First-principles data

CuPtOSe [R3m, rhombohedral]
functional: PET-OMat-S (machine-learned potential)
bulk modulus: 118 GPa